First-principles data

PBEsol run on hexagonal Nb4InAlC2 (space group P-6m2) finished: elastic constant C33 = 297.6 GPa, elastic constant C44 = 129.2 GPa, Poisson's ratio (Hill average) = 0.237, longitudinal speed of sound in a polycrystal = 6.660 km/s, transverse speed of sound in a polycrystal = 3.908 km/s, elastic Debye temperature = 524.1 K